Formula, Case, Method, Strain energy per atom [meV per atom], Uniaxial stress (tension positive) [GPa]
zinc-blende ZnO, +1.5% uniaxial strain parallel to [001], r2SCAN, 0.427, 0.824